Calculated properties

crystal	space group	system	theory	remark	ΔE_sub [eV]
HfCl2Br2	P2/c	Bi-on-Hf substitution, 1-in-6 replacement	optB88-vdW	doubtful: it includes the strain energy of another functional's geometry	5.77
CaFe6Ge6	P6/mmm	Mo-on-Fe substitution, 1-in-18 replacement	HSE06 hybrid DFT	doubtful: it includes the strain energy of another functional's geometry	-0.75
Ti3Pt	Pm-3n	Ga-on-Ti substitution, 1-in-24 replacement	r2SCAN meta-GGA	-	-0.12
In3Ga4P4As3	R3m	Sb-on-P substitution (next to 4 In), 1-in-12 replacement	r2SCAN meta-GGA	-	0.89
TiAu4	C2/m	Cr-on-Ti substitution, 1-in-6 replacement	DFT (PBEsol)	-	1.81
Hf2Zr2NbS10	P3m1	P-on-S substitution (site 4 of 10), 1-in-30 replacement	r2SCAN+D3(BJ)	-	2.99
SnS2	I41/amd	Rh-on-Sn substitution, 1-in-8 replacement	WC	doubtful: it includes the strain energy of another functional's geometry	0.21
Mo4S5Se2Te	-	Sb-on-Se substitution (site 2 of 2) in a sheet, 1-in-8 replacement	r2SCAN meta-GGA	-	2.12
LaPtPdIn	P-6m2	Ag-on-Pt substitution, 1-in-8 replacement	r2SCAN+rVV10	-	1.25
Sr3SiCl2	C2/m	S-on-Cl substitution, 1-in-10 replacement	SCAN+rVV10	doubtful: it includes the strain energy of another functional's geometry	-0.31
TaNb2Ge6	C222	Hf-on-Ta substitution, 1-in-4 replacement	r2SCAN+SOC	doubtful: it includes the strain energy of another functional's geometry	-0.73
Ti3Al2	R-3m	Nb-on-Ti substitution (next to 7 Al and 7 Ti), 1-in-21 replacement	DFT (PBEsol)	-	0.22
zinc-blende ZnTe	-	Be-on-Zn substitution, 1-in-16 replacement	r2SCAN meta-GGA	-	0.29
SrNi4In2	I4/mcm	Al substituting for In, 1 in 8	HSE06 hybrid DFT	doubtful: it includes the strain energy of another functional's geometry	-0.97
Hf4Zr3C3N4	Cm	B-on-C substitution (site 2 of 3), 1-in-9 replacement	r2SCAN+SOC	doubtful: it includes the strain energy of another functional's geometry	1.06
TaP	I41md	Bi-on-P substitution, 1-in-18 replacement	DFT (PBEsol)	-	4.42
Cd3ZnSe3Te	R3m	As substituting for Te, 1 in 4	LAK	doubtful: it includes the strain energy of another functional's geometry	1.74
YRh2PtB	P2/m	La substituting for Y, 1 in 6	MACE-MPA-0 (machine-learned potential)	-	0.40
Ti4Ni3	R-3	Hf-on-Ti substitution (site 1 of 3), 1-in-16 replacement	DFT (PBEsol)	-	0.62
HfZr2PtAu2Al3	Amm2	In substituting for Au, 1 in 8	PET-OMat-S (machine-learned potential)	-	1.39
Nb9Mo7	Pm-3m	Pb-on-Mo substitution (site 2 of 3), 1-in-14 replacement	SevenNet-l3i5 (machine-learned potential)	-	1.85
Ta7Mo	Pmmm	vanadium-on-Ta substitution (site 4 of 5), 1-in-28 replacement	HSE06 hybrid DFT	-	0.32
Ti5TaIr2	P-4m2	Ru-on-Ir substitution, 1-in-8 replacement	DFT (PBEsol)	-	1.23
L12 TaCo3	Pm-3m	Re-on-Ta substitution, 1-in-8 replacement	SCAN	doubtful: it includes the strain energy of another functional's geometry	1.18
Y3PbC	Pm-3m	Bi-on-Pb substitution, 1-in-8 replacement	HSE06 hybrid DFT	-	0.13
Pd9AgSn2	P4/mmm	Co substituting for Pd (site 2 of 4), 1 in 18	DFT (PBEsol)	-	1.10
inverse perovskite Sc3InN	-	Li-on-In substitution, 1-in-8 replacement	r2SCAN meta-GGA	-	2.28
NbCo3Al2	P4/mmm	Ge-on-Al substitution, 1-in-8 replacement	PET-OMAD-S (machine-learned potential)	-	0.46
MgPb5SSe5	P2/m	P-on-Se substitution (next to 6 Pb), 1-in-10 replacement	DFT (PBEsol)	-	1.56
CoSi4	P3121	Sn-on-Si substitution (site 2 of 3), 1-in-24 replacement	DFT (PBEsol)	-	0.84
CaSc2Pt3	P4/mmm	Co-on-Pt substitution (14-fold site), 1-in-12 replacement	WC	doubtful: it includes the strain energy of another functional's geometry	2.01
Zr2TaRh	P4/mmm	Hf-on-Ta substitution, 1-in-8 replacement	BEEF-vdW	doubtful: it includes the strain energy of another functional's geometry	-0.10